Calculations on SiF2CH3 adsorbed on the TiSi2 (131) facet terminated by silicon and titanium (C54 structure, a axis shortest, c axis longest) with optB88-vdW//rev-vdW-DF2 (remark: the same calculation in rev-vdW-DF2 missed its lab check) yield an energy of formation from CH4(g), SiH4(g), HF(g) and H2(g) of -3.77 eV.
Calculations on interstitial B at the Si core of the Lomer edge dislocation in SiC [F-43m] (Burgers vector 1/2⟨110⟩, line along ⟨110⟩, glide plane (001), core structure: 5/7 ring, one defect per 12.3 Å of line) with r2SCAN (remark: not checked against measurements; the crystal between the cell's cores is strongly sheared) yield a Fermi level above the bulk VBM at which the defect at the core changes between charge states +1 and 0 of 1.41 eV, a +3/+2 charge-state transition energy in the bulk crystal, away from the dislocation, referenced to the bulk valence band edge of 0.91 eV and a +2/+1 charge-state transition energy in the bulk crystal, away from the dislocation, referenced to the bulk valence band edge of 1.19 eV.
With PBE0-D3(BJ)//ωB97X-D3(BJ), we obtain for the gas-phase formation of TiH3I and HI from TiH2I2 and H2 by protonolysis (remark: the same calculation in ωB97M-V missed its lab check on transition metals' reaction enthalpies) an enthalpy change of the reaction at 298 K of 186.4 kJ/mol.
Calculations on oxygen vacancy near the interface of (0001)-oriented GaN with HfO2 (3.3 Å into the amorphous HfO2 from interface 1, the Ga face, (0001), of GaN against HfO2, at a site bonded to 4 Hf) with HSE06 (remark: one site in one model; shallow levels aren't counted; the defect moves or rebonds away from this site; a lower structure may be missing) yield an equilibrium defect charge state across the full band gap of GaN of 2 e.
With r2SCAN with semicore states, we obtain for an O atom (bonded to 2 In and 1 Ga at 1.82 to 2.13 Å) in amorphous In-Ga-Zn-O (In:Ga:Zn = 3:1:1) (defect-free, quenched sample 6) (remark: such values missed their lab check; a learned potential made the glass) a C_Q(¹⁷O) of 5.95 MHz.
With r2SCAN ΔSCF on r2SCAN+rVV10 geometries, we obtain for a Si atom (in Cl2Si; bonded to 2 Cl, and to 2 N of the surface) of reacted SiCl4 (split into Cl2Si (on N) and 2 × Cl (on Si)) on bare (10-10) β-Si3N4 (coverage 0.76 per nm²) (remark: its lab check passed, but had no case like this; other products may be lower) a BE(Si 2p3/2) relative to E_vac of the surface prior to adsorption (single-line experimental calibration) of 108.52 eV, a binding energy offset of the silicon 2p3/2 photoemission peak from the substrate's own peak of 1.13 eV, an initial-state contribution to the Si 2p3/2 core-level shift relative to the substrate peak of 1.08 eV and a Si 2p3/2 XPS shift due to final-state effects, measured from the substrate's own peak of 0.05 eV.
Calculations on N-site Cl at the (10-12) twin boundary in TaN (WC structure type) (one solute atom per 0.69 nm²) with r2SCAN (remark: not checked against measurements) yield a minimum segregation energy over all sites, relative to a substitutional site in bulk TaN (negative if bound) of -2.67 eV.
With HSE06 on r2SCAN geometries, we obtain for Pb-doped 4H-SiC (P6₃mc, 1.3×10²¹ cm⁻³, 2.78% of Si sites substituted) (periodic array of neutral dopants, site beside 4 C (hexagonal), at the undoped r2SCAN lattice, site symmetry 3m, no spin-orbit coupling) (remark: not checked against measurements; another form is close in energy, and other methods may prefer it) a conduction band edge shift ΔEc on doping (lowest split level) of 0.006 eV, a lowest-sublevel spectral weight of the split conduction band minimum (CBM) of 80 %, a doping-induced energy shift of the second level from the bottom of the split CB edge manifold of 0.206 eV and an unfolding weight of the second CBM sublevel in order of increasing energy of 16 %.
Calculations on tetragonal (P42/nmc) HfO2 with Al on 6.25% of the cation sites and Mo on 3.12% of the cation sites (stress-free, one quasi-random Hf29Al2MoO64 cell) with r2SCAN (remark: the same calculation in r2SCAN+rVV10 missed its lab check; the tetragonal cell is distorted, and is tetragonal only on average) yield a ΔE vs. Pca2_1 of 11.0 meV per formula unit.
With PBEsol, we obtain for Rh(111)-supported Mg3 cluster (lowest flat-lying form) a minimum Mg-Mg interatomic distance in the cluster of 3.12 angstrom, a nearest-neighbour distance to surface Rh of 2.52 angstrom, a Bader charge transfer from the cluster to the support (positive when the cluster loses electrons) of 3.33 e, a Hirshfeld net spin population N↑ − N↓ of the cluster of 0.0 Bohr magnetons and a cluster adhesion energy referenced to the unrelaxed gas-phase cluster in its supported shape (positive means bound) of 7.37 eV.
Calculations on the reaction HfCl4 → HfCl3* + Cl* (dissociative adsorption) on W(110) clean surface (1.13 nm² cell) with rev-vdW-DF2//r2SCAN+rVV10 (remark: r2SCAN+rVV10 missed its lab check on barriers; a lower path may exist) yield an energy barrier from a local minimum to a saddle point, largest along the path of 0.13 eV and a barrier of the reverse reaction, largest rise from a local minimum to a saddle point of 0.01 eV.
Calculations on AlH(CH3) adsorbed on the CH3-precovered (8.6 nm⁻²), Al/Sc-terminated Al3Sc(111) surface (1.16 nm² cell) with rev-vdW-DF2 (remark: the layer rearranges into a higher form than its reference, and a lower one may exist) yield a work-function difference between the surface with and without the adsorbate of 0.20 eV and an ω_max of the adsorbate (harmonic) of 3026 cm^-1.